Formula & Symmetry & Method & Result \\
\hline
YLa$_{2}$Si$_{2}$ & P4/mbm & r²SCAN & principal EFG component V$_{zz}$ at the La site -16.1 ×10²¹ V/m²; asymmetry parameter of the electric field gradient at La 0.85; absolute value of the nuclear quadrupole coupling constant of lanthanum 80.4 MHz; highest La NQR frequency 15.9 MHz; principal EFG component V$_{zz}$ at the Y site 11.9 ×10²¹ V/m²; asymmetry parameter of the electric field gradient at Y 0.00 \\
Cu2PtSn & Pmmn & r²SCAN & principal EFG component V$_{zz}$ at the Cu site 2.11 ×10²¹ V/m²; asymmetry parameter of the electric field gradient at Cu 0.95; absolute value of the nuclear quadrupole coupling constant of copper 11.2 MHz; highest Cu NQR frequency 6.40 MHz; principal EFG component V$_{zz}$ at the Sn site 5.12 ×10²¹ V/m²; asymmetry parameter of the electric field gradient at Sn 0.52 \\
SnGe$_{2}$Te$_{2}$Se & Cmc2$_{1}$ & r²SCAN+rVV10 & principal EFG component V$_{zz}$ at the Sn site -11.5 ×10²¹ V/m²; asymmetry parameter of the electric field gradient at Sn 0.90; principal EFG component V$_{zz}$ at the Ge site -5.31 ×10²¹ V/m²; asymmetry parameter of the electric field gradient at Ge 0.53; absolute value of the nuclear quadrupole coupling constant of germanium 25.2 MHz; highest Ge NQR frequency 4.10 MHz \\
Re$_{2}$CrO$_{8}$ & C2/m & r²SCAN+U+rVV10 & principal EFG component V$_{zz}$ at the Cr site -5.24 ×10²¹ V/m²; asymmetry parameter of the electric field gradient at Cr 0.13; absolute value of the nuclear quadrupole coupling constant of chromium 19.0 MHz; highest Cr NQR frequency 9.53 MHz; principal EFG component V$_{zz}$ at the Re site 18.8 ×10²¹ V/m²; asymmetry parameter of the electric field gradient at Re 0.84 \\